First-principles data

TiW2MoS2Se6 (Pmm2) was studied in SCAN+rVV10 (remark: doubtful: it includes the strain energy of another functional's geometry), where its mixing energy relative to W<sub>3</sub>MoS<sub>2</sub>Se<sub>6</sub> and Ti<sub>3</sub>MoS<sub>2</sub>Se<sub>6</sub> in the Pmm2 structure equals 20.90 meV atom⁻¹.